crystal; space group; system; functional; quadrupole splitting (Au) [mm/s]; field gradient Vzz (Au) [×10²¹ V/m²]; field gradient's asymmetry (Au)
Na₂MnAuBr₆; #1; 197Au Mössbauer effect; r²SCAN+rVV10; -3.34; -31.0; 0.29